linear response in r2SCAN run on Nb4CuSi [#124] finished: λ_ep = 0.66
linear response in PBEsol run on Y4GaGe3 [#25] finished: λ_ep = 0.28
linear response in PBEsol run on Th2Tl [#140] finished: λ_ep = 0.49
linear response in PBEsol run on ScTiN2 [#166] finished: λ_ep = 0.42
linear response in PBEsol run on Ca3Pd4In4 [#217] finished: λ_ep = 0.32
linear response in PBEsol run on B19 AuCd [#51] finished: λ_ep = 0.38
linear response in PBEsol run on LiTc2B2 [#127] finished: λ_ep = 0.28
linear response in PBEsol run on AcAgBi2 [#129] finished: λ_ep = 0.48
linear response in PBEsol run on Cu3TiSe4 [#215] finished: λ_ep = 0.50
linear response in PBEsol run on PdAu2 [#139] finished: λ_ep = 0.11
linear response in PBEsol run on PtCuBe2 [#225] finished: λ_ep = 0.50
linear response in r2SCAN run on CuNb2Se4 [#156] finished: λ_ep = 1.08